Computed values

a collision-limit estimate on ωB97M(2)//PBE0-D3(BJ) with Lindemann falloff run on gas-phase reaction cyclo[CH2CH2CH2CH2CH2CH2CHCH] → cyclo[CH2CH2CH2CHCH2CH2CHCH] + H (remark: not checked against measurements) finished: log10 of an upper bound on the rate constant in s⁻¹ (300 °C, in 100 Pa of N2) = -18.3
r2SCAN+rVV10 run on wurtzite Al0.75Sc0.25N with 2.08% Lu on the cation sublattice, fully relaxed Al35Sc12LuN48 supercell, one special quasi-random structure finished: longitudinal sound speed along c at open circuit = 9.05 km/s